DFT results

1. hexagonal gallium mononitride, W interstitial, charge +3, spin 1/2, about Cs symmetry, nucleus: Ga with 4 N at 1.86 to 2.12 Å and 1 Ga at 2.48 Å, 3.29 Å from the atom with the most spin, mean of 2 alike: PBEsol on HSE06 geometries (remark: the isotropic part lacks core polarization) isotropic ⁶⁹Ga hyperfine coupling a 99.1 MHz, axial ⁶⁹Ga hyperfine coupling b (A∥ = a + 2b) 3.91 MHz